According to r2SCAN meta-GGA, Lu3O4I in P4/mmm has an average volume per atom of 17 Å³/atom.
According to r2SCAN+rVV10, VSn2PtS8 in P-3m1 (spins ferromagnetic) has an average volume per atom of 21 Å³/atom.